Simulation summary

amorphous 5:1:6 indium-gallium-zinc oxide, O atom (bonded to 4 Zn; 2.62 Å from the defect) at an O vacancy (charge 0; the missing O was bonded to 1 In, 1 Ga and 2 Zn; nearest metals Ga at 1.7 Å, In at 1.8 Å, Zn at 1.9 Å, Zn at 2.8 Å and Zn at 2.9 Å)
functional: HSE06 on r2SCAN geometries
remark: such values missed their lab check; a learned potential made the glass
nuclear quadrupole coupling constant C_Q of ¹⁷O: -2.36 MHz

amorphous indium gallium oxide with an atomic In:Ga ratio of 1:2, O atom (bonded to 2 In and 1 Ga; 3.60 Å from the defect) at an O vacancy (charge 0; the missing O was bonded to 2 In and 2 Ga; nearest metals Ga at 1.5 Å, In at 1.9 Å, In at 2.3 Å, Ga at 2.5 Å and Ga at 3.4 Å)
functional: r2SCAN meta-GGA
remark: such values missed their lab check; a learned potential made the glass
nuclear quadrupole coupling constant C_Q of ¹⁷O: 3.92 MHz
quadrupole asymmetry parameter η: 0.60